Calculated properties

formula & space group & case & method & result \\
\hline
O4 Se1 Si1 & P2_1, #4 & - & G0W0@r²SCAN & calculated Eg^dir (G0W0, no excitonic effects) 7.27 eV \\
BaPd & P63/mmc & - & r²SCAN, from the optical spectrum & plasma frequency of the conduction electrons 2.03 eV \\
B4 Ba1 C4 Sr1 & I422, #97 & - & r2SCAN meta-GGA & average volume per atom 12.7 Å^3/atom \\
Ga3 Zn2 & I4/mmm, #139 & - & vdW-DF-cx & magnetic moment per atom 0.00 μB/atom \\
Fe1 Zn3 & Pm-3m, #221 & - & r2SCAN meta-GGA & average volume per atom 13.0 Å^3/atom \\
Ba2 Hg1 Te3 & Pnma, #62 & temperature: 900, bands: hse06, carriers: holes, doping: 19 & r²SCAN's bands fitted to HSE06's (with spin-orbit coupling) & HSE06 band gap of the underlying bands, including spin–orbit coupling 1.27 eV \\
Al9 La1 Y2 & R-3m, #166 & - & linear response in r²SCAN & dimensionless e-ph coupling constant 0.36 \\
B2 F8 Sn1 & P4/nnc, #126 & - & HSE06+D3 & average volume per atom 15.2 Å^3/atom \\